Computed values

formula & symmetry & case & functional & remark & result \\
\hline
gaseous Pt(CO)2(CNMe) & - & name: dicarbonyl(methyl isocyanide)platinum & binary-encounter-Bethe (BEB) theory on G0W0 levels//ωB97X-D3(BJ) & not checked against measurements & electron collisional ionisation rate coefficient in a Maxwellian plasma with kT_e = 2 eV 9.7e-16 m³/s; electron collisional ionisation rate coefficient in a Maxwellian plasma with kT_e = 3 eV 6e-15 m³/s; electron collisional ionisation rate coefficient in a Maxwellian plasma with kT_e = 5 eV 3.2e-14 m³/s; electron collisional ionisation rate coefficient in a Maxwellian plasma with kT_e = 10 eV 1.5e-13 m³/s \\
tellurantimony (antimony(III) telluride) & - & tungsten interstitial defect (W$_{\mathrm{i}}$), each chemical potential set to the energy per atom of the pure element & r²SCAN+rVV10 with HSE06 band edges & an unsure finite-size correction; a lower state may be missing; not checked against measurements & thermodynamically stable charge state at E$_{F}$ = E$_{VBM}$ + E$_{g}$/2 0.00 e \\
wurtzite GaN & P63mc & Fe on Ga's site next to interstitial Be, charge +2, spin 5/2, about Cs symmetry, nucleus: Ga with 4 N at 1.94 to 1.96 Å, 3.19 Å from the atom with the most spin, mean of 2 alike & HSE06 & - & C$_{Q}$(⁶⁹Ga) 5.61 MHz; asymmetry parameter of the electric-field-gradient (EFG) tensor 0.71; Voronoi spin population of the atom 0.009 electrons; s contribution to the site's PAW-sphere spin magnetisation 0.002 electrons; net p-electron spin within the atom's projector augmented-wave sphere 0.005 electrons; N$_{d}$↑ − N$_{d}$↓ in the atom's PAW sphere 0.004 electrons \\
the gas-phase dissociative electron attachment e⁻ + CrO2(OH)(OtBu) → CrO2(OH) + OtBu⁻ & - & - & PBE0-D3(BJ)//ωB97X-D3(BJ) & not checked against measurements; the double hybrid and the other functionals disagree & thermodynamic energy threshold E$_{thr}$ at 0 K 1.35 eV \\
ZnTe & F-43m & vacancy on Zn's site, charge -2 & r²SCAN + T-matrix & not checked against measurements; the defect's scattering is probably a little low; a charged defect's resonance can depend on the cell's size; a lower structure may have been missed; this charge state may not be the stable one & frequency of the lowest phonon-scattering resonance, sharp or broad, determined from scattering phase shifts 2.4 THz \\
2H-aluminum nitride & - & sulfur-zirconium pair (S$_{\mathrm{N}}$–Zr$_{\mathrm{Al}}$), q = 0, S = 1, approx. C3v & DD-PBE0 on HSE06 geometries & - & integrated spin density summed over all Al sites 0.43 electrons; integrated spin density summed over all N sites 0.39 electrons; integrated spin density summed over all S sites 0.14 electrons; integrated spin density summed over all Zr sites 1.04 electrons \\
6-layer stack of BN in Ab Bc Ca Bc Ca Ab stacking & - & stacking listed bottom to top, anions in uppercase & rev-vdW-DF2 & not checked against measurements & vacuum-aligned VBM (upper-side vacuum) -5.622 eV; conduction band edge with respect to the vacuum level above the slab -1.582 eV \\
H$_{3}$O⁺-assisted hydrolysis of WO$_{2}$(OH)–OWO$_{2}$OH (a cluster mimicking WO$_{3}$) at the W–O bond in water & - & hydrolytic pathway, 1 M etchant, 4 added explicit waters & ωB97M-V/SMD//B3LYP-D4 & this method missed its lab check; includes the metal's uptake of water; the metal may hold too few waters; forms with a further bridge, which can be much lower, were left out & relative Gibbs energy of the pre-reactive complex (25 °C, separated reactants as zero) -34.3 kJ/mol; relative free energy of the product complex (PC) at 25 °C, with the sum of the isolated reactants set to zero -9.6 kJ/mol \\
HfZrO4 & Pc & F on O's site next to F on O's site, polar orthorhombic phase, Hf and Zr in alternate (001) planes, charge -1, spin 1/2, on the O site with 1 Hf and 2 Zr at a mean 2.11 Å and the O site with 1 Hf and 2 Zr at a mean 2.11 Å, about C1 symmetry, nucleus: O with 2 Hf at 2.12 to 2.23 Å and 2 Zr at 2.12 to 2.26 Å, 3.85 Å from the atom with the most spin & r²SCAN on HSE06 geometries & this charge is never the stable one; in a test radical the isotropic part was over 25% off the all-electron value & ¹⁷O isotropic hyperfine coupling constant -12.9 MHz; ¹⁷O anisotropic hfi parameter (A∥ − a)/2 -4.24 MHz \\
protonolysis channel of the gas-phase AlH(CH3)2 + (CH3)2NNH2 reaction leading to Al(CH3N(CH3)NH)(CH3)2 + H2 & - & - & ωB97M-V//ωB97X-D3(BJ) & - & heat of reaction ΔH at 298 K -94.8 kJ/mol; reaction Gibbs energy Δ$_{r}$G at 100 °C and 1 bar -72.9 kJ/mol; reaction Gibbs energy Δ$_{r}$G at 200 °C and 1 bar -67.5 kJ/mol; reaction Gibbs energy Δ$_{r}$G at 300 °C and 1 bar -62.5 kJ/mol; reaction Gibbs energy Δ$_{r}$G at 400 °C and 1 bar -57.7 kJ/mol \\
amorphous In-Ga-Zn oxide (In:Ga:Zn = 1:2:1) & - & O atom (bonded to 1 In and 3 Ga; 3.38 Å from the defect) at an O vacancy with one H 2.3 Å away (charge -1; as H on metal; the missing O was bonded to 1 In, 2 Ga and 1 Zn; the metals nearest to the vacant site are Ga at 1.6 Å, In at 1.7 Å, Ga at 2.5 Å, Zn at 2.6 Å and In at 3.7 Å) & HSE06 on r²SCAN geometries & such values missed their lab check; a learned potential made the glass; metals trap two of the electrons, and in HSE06 such forms are almost never as stable as charge +1 & ¹⁷O quadrupolar coupling constant C_Q 4.06 MHz \\
amorphous In-Ga-Zn oxide (In:Ga:Zn = 5:1:6) & - & O atom (neighbours Zn at 1.91 Å (which has 3 O), Ga at 2.00 Å (5 O), In at 2.20 Å (7 O), In at 2.55 Å (5 O); 2.71 Å from the defect) at an O vacancy with one H 2.5 Å away (charge -1; as H on metal; the missing O was bonded to 3 In; the metals nearest to the vacant site are In at 1.9 Å, In at 2.2 Å, In at 2.4 Å, In at 2.5 Å and Ga at 3.6 Å) & HSE06 on r²SCAN geometries & such values missed their lab check; a learned potential made the glass; it may ionize in a larger cell; metals trap two of the electrons, and in HSE06 such forms are almost never as stable as charge +1; includes a lasting rearrangement of the glass & ¹⁷O quadrupolar coupling constant C_Q -2.13 MHz; EFG tensor asymmetry 0.37 \\
antipolar orthorhombic (Pbca) HfO2 with C on 1.56% of the anion sites and compensating vacancies on 1.56% of the O sites & - & stress-free, Hf32CO62 cell & r²SCAN+rVV10 & - & effective coordination number (ECN) of Hf 6.7; mean bond distance of Hf to its bonded neighbours 2.134 Å; effective coordination number (ECN) of O 3.4; mean bond distance of O to its bonded neighbours 2.132 Å; effective coordination number (ECN) of C 3.9; mean bond distance of C to its bonded neighbours 2.131 Å \\
silicon dioxide & No. 152 & mode I cleavage on (01$\bar{1}$1), α-quartz prototype, cleavage plane between layers spaced by 0.94 Å, terminating species O on each side & r2SCAN & the indices depend on the axes' setting, which may be turned 180° about c from the usual one & rigid decohesion energy at an opening of 1.4 Å 4.716 J m-2; rigid decohesion energy at an opening of 1.9 Å 5.375 J m-2; rigid decohesion energy at an opening of 2.6 Å 5.692 J m-2; rigid decohesion energy at an opening of 3.6 Å 5.806 J m-2; rigid separation energy in the large-separation limit 5.826 J m-2 \\
monoclinic (P21/c) HfO2 with Y on 12.5% of the cation sites and compensating vacancies on 3.12% of the O sites & - & clamped to the polar phase's (001) plane at -2% biaxial strain, in its own lowest orientation, one quasi-random Hf28Y4O62 cell & r²SCAN+rVV10 & - & theoretical density 9.703 g/cm3; effective polar-mode frequency 353 cm⁻¹ \\
single H adatom on the Mg(0001) surface & - & - & r²SCAN+rVV10 & this method missed its lab check on barriers & hopping barrier along the easiest diffusion direction 0.211 eV \\